Simulation summary

gaseous TeMe(NiPr2), name: (diisopropylamido)(methyl)tellurium by CCSD(T)//ωB97X-D3(BJ) (remark: not checked against measurements) => vertical IE 7.61 eV, adiabatic electron affinity (anion is a weakly bound complex of fragments) 0.37 eV, VDE (fragmented anion, loosely held together) 2.02 eV
gaseous AlCl2(hmds), name: (bis(trimethylsilyl)amido)dichloroaluminium by B2GP-PLYP-D3(BJ)//ωB97X-D3(BJ) => vertical IE 9.13 eV
gaseous TeMe(OSiMe3), name: methyl(trimethylsiloxo)tellurium by CCSD(T)//ωB97X-D3(BJ) (remark: not checked against measurements) => vertical IE 7.87 eV, adiabatic ionization energy (AIE) 7.55 eV, adiabatic EA 0.85 eV, negative-ion vertical detachment energy 2.08 eV
gaseous Sn(allyl)Cl3, name: (allyl)trichlorotin by CCSD(T)//ωB97X-D3(BJ) (remark: not checked against measurements) => vertical IE 9.88 eV, adiabatic ionization energy (AIE) 9.21 eV, EA (vertical) 0.43 eV, adiabatic electron affinity (anion is a weakly bound complex of fragments) 1.95 eV, VDE (fragmented anion, loosely held together) 4.64 eV
gaseous RuOBr4, name: tetrabromooxoruthenium by r2SCAN-D4//ωB97X-D3(BJ) (remark: not checked against measurements; this method's vertical and adiabatic electronic energies are in an impossible order, so at least one is poor) => vertical IE 9.07 eV, adiabatic ionisation energy to the rearranged cation 9.39 eV
gaseous In(NH2)(NHtBu)2, name: amidobis(tert-butylamido)indium by PBE0-D3(BJ)//ωB97X-D3(BJ) (remark: not checked against measurements) => vertical IE 7.47 eV, adiabatic ionization energy (AIE) 7.12 eV, adiabatic EA 0.63 eV, negative-ion vertical detachment energy 1.48 eV
gaseous NbF5(NCMe), name: (acetonitrile)pentafluoroniobium by B2GP-PLYP-D3(BJ)//ωB97X-D3(BJ) (remark: not checked against measurements; an electronic state is unsure) => vertical IE 13.90 eV
gaseous CoCp(CO)(SMe2), name: carbonyl(cyclopentadienyl)(dimethyl sulfide)cobalt by PBE0-D3(BJ)//ωB97X-D3(BJ) (remark: not checked against measurements; the double hybrid and the other functionals disagree; a ground state's spin is unsure) => vertical IE 6.11 eV, adiabatic ionization energy (AIE) 5.82 eV, adiabatic electron affinity (anion is a weakly bound complex of fragments) 0.53 eV